First-principles data

[DFT (PBEsol)] W2MoS6, atomically thin sheet: mean distance to the closest neighbouring atom = 2.396 Å, thickness excluding van der Waals radii = 3.128 Å, cell length a = 5.447 Å, average nearest-neighbor distance at the 3-coordinate S site = 2.397 Å
[r2SCAN+rVV10] GaInNAs (space group R3m, No. 160), +2.25% shear strain between [0001] and [1-100]: DOS near E_F (about ±0.2 eV) = 0.308 states/eV per atom
[PBE+U] NbBiLi2O6 (space group R-3, No. 148): harmonic average of the effective mass of holes over crystal directions = 2.293 m0
[PET-OMat-S (machine-learned potential)] In2O (space group Pn-3m, No. 224): cell volume per atom = 22.8 Å³ per atom
[DFT (PBEsol)] ZnMgO2 (space group Cm, No. 8): cell volume per atom = 11.9 Å³ per atom
[hybrid DFT (HSE06)] WSSe, sheet: ionization energy = 5.74 eV
[WC] Al6WTi (space group C2/m, No. 12): DOS near E_F (about ±0.2 eV) = 0.241 states/eV per atom
[MACE-MPA-0 (machine-learned potential)] Ni4B3 (space group C2/c), +2% biaxial strain in the (001) plane: elastic strain energy = 8.123 meV/atom, mean in-plane normal stress in the tension-positive convention = 7.383 GPa
[DFT (r2SCAN)] monoclinic Na2CO3: m_e* = 0.61 m0
[MACE-MPA-0 (machine-learned potential)] Zr2SrBaO6 (space group Pmm2, No. 25), +2.4% uniaxial strain along [001], other dimensions held: elastic strain energy = 5.156 meV/atom, tension-positive uniaxial stress = 4.063 GPa
[DFT (r2SCAN)] NbTi2Zr2N5 (space group Immm, No. 71), -1.5% biaxial strain in the (100) plane: cell length a = 3.164 Å, lattice parameter b = 4.375 Å, lattice parameter c = 15.39 Å, volumetric mass density = 6.876 g/cm³, mean distance to the closest neighbouring atom = 2.177 Å, shortest Zr–X distance (X in the first shell) = 2.188 Å
[DFT (PBEsol)] CuAu-ordered CuInS2 (space group P-4m2), -1% uniaxial strain along [100]: lowest optical phonon frequency at Γ (imaginary shown as negative) = 59.44 cm-1